Task: estimate the r²SCAN on r²SCAN+rVV10 geometries result for an S atom (in OS; bonded to O, and to Ta of the surface) of reacted SOCl2 (split into OS (on Ta) and 2 × Cl (on Ta)) on distorted, bare (100) slab of cubic TaN (adsorption density 0.65 nm⁻²) (remark: the thin slab distorts; the surface is metastable, as it has a lower form; other products may be lower).
Answer: Bader charge of S (ground state) 0.09 e, Bader charge of S (with the core hole, counting its charge) 0.03 e and adsorbate's gain of Bader electrons with the core hole (which overstates the charge transfer) 0.84

Task: estimate the r²SCAN result for lead substituting for zinc (PbZn) in zinc-blende ZnS (F-43m, no. 216) (charge 0, atom: S with 3 Zn at 2.31 Å and 1 Pb at 2.74 Å, 2.7 Å from the defect).
Answer: Bader charge of S (ground state) -0.96 e and change in the Bader charge of S (from the perfect crystal) -0.02 e

Task: estimate the r²SCAN result for a vacancy of Mo next to interstitial H in 2H-MoS2 (P63/mmc) (2H polytype, at the measured lattice, charge -3).
Answer: Bader charge of S (mean over 4 atoms 4.0 Å from the defect's centre) -0.63 e and Bader charge of Mo (mean over 2 atoms 4.6 Å from the defect's centre) 1.30 e